Computed values

r2SCAN+rVV10 run on 5-atom gold nucleus on the surface of monolayer MoTe₂, lowest-energy structure lying parallel to the surface (remark: the program warned about an electronic state; the flat form isn't level) finished: r_min(Au-Au) within the cluster = 2.63 Å, nearest-neighbour distance to surface Te = 2.66 Å, sum of the Bader charges of the cluster atoms = -0.57 e, total Hirshfeld spin moment of the cluster = 0.6 μ_B, E_adh, frozen free-cluster reference (positive = bound) = 3.15 eV